{"formula": "a-InGaZnO4 (cooling rate 270 K/ps)", "case": "O atom (neighbours Zn at 1.97 Å (which has 4 O), In at 2.07 Å (5 O), Zn at 2.07 Å (4 O), In at 2.20 Å (5 O)), no defects, quench #5, broadening = 1 eV, energy calibrated to expt. ZnO peak", "xc": "r2SCAN with half a core hole", "remark": "not checked against measurements; a learned potential made the glass", "peak cross-section of the O K-edge absorption (1st of 3 peaks) [Mb]": 0.95, "peak cross-section of the O K-edge absorption (2nd of 3 peaks) [Mb]": 1.47, "peak cross-section of the O K-edge absorption (3rd of 3 peaks) [Mb]": 0.47}